Simulation summary

r²SCAN predicts that a monoclinic Cd2Sn2Sb3P(100) slab (space group C2, monoclinic) has a surface energy of 0.47 J m⁻². r2SCAN+rVV10 predicts that a wurtz-stannite Ag2HgGeS4(110) slab has a surface energy of 0.34 J m⁻².